With perturbation theory (r²SCAN), we obtain for AsGa (temperature: 300, bands: hse06, carriers: electrons, doping: 19) a clamped-ion permittivity ε<sub>∞</sub> used for AMSET transport calculations of 11.6.